DFT results

We ran PBEsol on ZnSnS2 [Pm] and found that its compression modulus is 45 GPa. We ran MACE-MPA-0+D3(BJ) (machine-learned potential) on PbSnO3 [Cmcm] (on the lattice of PbGeO3) and found that its compression modulus is 202 GPa. When ordered In0.5Ga0.5S [R3m] is calculated with PBE+D3(BJ), the compression modulus is 32 GPa. When Ca3AsBr3 [Pm-3m] (on the lattice of Ca3AsCl3) is calculated with PET-MAD-S 1.6 (machine-learned potential), the compression modulus is 52 GPa.